Simulation summary

(001) tetragonal CCaMn surface (space group P4/nmm, #129)
functional: RPBE
ΔE_ads of undissociated N2 at the RPBE level: -0.50 eV